First-principles data

The Cr_{i} defect in ferroelectric orthorhombic zirconium(IV) oxide was studied in HSE06 hybrid DFT (remark: this charge state isn't settled), where its dNN(Cr–O) at q = -2 equals 2.00 Å.